diamond cubic Si in Fd-3m, Sn on Si's site next to interstitial Cu, charge 0, spin 1/2, about C2v symmetry | DFT-HSE06 (remark: probably depends on the cell's size) | net spin magnetization summed over all Cu sites: 0.10 electrons | net spin magnetization summed over all Si sites: 0.89 electrons | net spin magnetization summed over all Sn sites: 0.01 electrons